[PBEsol] single-layer SnS-type PbGeTe2 with upper Ge/Te and lower Pb/Te atoms, relaxed from a polar initial structure (remark: not checked against measurements): effective charge of a metal atom over its polar displacement = 5.7 e